formula  symmetry  method  mean atomic volume [Å3/atom]
SnAl₂GeO₇  Cm, #8  SG4  11.5